free-standing (001) slab of monoclinic (P21/c) Hf₀.₅Zr₀.₅O₂ with 2 cation layers, alternating Hf/Zr layers, coverage of 2 H₂O per 27 Å² surface cell on each side | r2SCAN on r2SCAN+rVV10 geometries (remark: not checked against measurements) | E_form from bulk monoclinic P21/c and free molecular H₂O at 0 K: -61.0 meV per cation | bulk energy of the parent phase with respect to monoclinic P21/c bulk: 0.3 meV per cation
free-standing (100) slab of polar orthorhombic (Pca21) HfO₂ with 6 cation layers, c-axis polarization, 2 H₂O added to each side of the slab, in-plane cell area 25 Å² | LDA on r2SCAN+rVV10 geometries (remark: not checked against measurements) | E_form from bulk monoclinic P21/c and free molecular H₂O at 0 K: -78.1 meV per cation | bulk energy of the parent phase with respect to monoclinic P21/c bulk: 48.6 meV per cation
free-standing (100) slab of polar orthorhombic (Pca21) ZrO₂ with 4 cation layers, c-axis polarization, 2 H₂O added to each side of the slab, in-plane cell area 26 Å² | HSE06 on r2SCAN+rVV10 geometries (remark: not checked against measurements) | E_form from bulk monoclinic P21/c and free molecular H₂O at 0 K: 57.6 meV per cation | bulk energy of the parent phase with respect to monoclinic P21/c bulk: 62.7 meV per cation